First-principles data

At the HSE06 ΔSCF on r2SCAN geometries level, a Zn atom (neighbours O at 2.07, 2.08, 2.11, 2.16 and 2.16 Å; nearest metal Zn at 2.71 Å; 3.2 Å from the defect) at interstitial H (charge +1; as a hydroxyl; nearest metals Zn at 2.4 Å, In at 2.7 Å, In at 2.9 Å, Zn at 2.9 Å and In at 2.9 Å) in amorphous InGaZnO4 (remark: not checked against measurements; a learned potential made the glass; includes a lasting rearrangement of the glass; without the cell's charged background, about 0.2 eV higher per unit of positive charge) shows a core-level Zn 2p binding-energy shift (relative to its element's mean in the defect-free film) of 0.27 eV.